First-principles data

gas-phase fragmentation [Si(NCO)3]⁺ → [Si(NCO)2]⁺ + NCO / ωB97M-V//ωB97X-D3(BJ) (remark: not checked against measurements) / dissociation energy at 0 K 5.14 eV
formation of the O⁺ fragment ion from gaseous TaOCl2⁺ by neutral loss of TaCl2 / ωB97M-V//ωB97X-D3(BJ) (remark: not checked against measurements; a ground state's spin is unsure) / dissociation energy at 0 K 13.09 eV
gas-phase dissociation ZnEt(SH)⁻ → ZnEt⁻ + SH / ωB97M-V//ωB97X-D3(BJ) (remark: not checked against measurements) / dissociation energy at 0 K 2.96 eV
the gas-phase dissociation CF3CHF⁺ → CF3⁺ + CHF, parent molecule: 1,2,2,2-tetrafluoroethyl radical / ωB97M-V//ωB97X-D3(BJ) (remark: not checked against measurements) / dissociation energy at 0 K 3.25 eV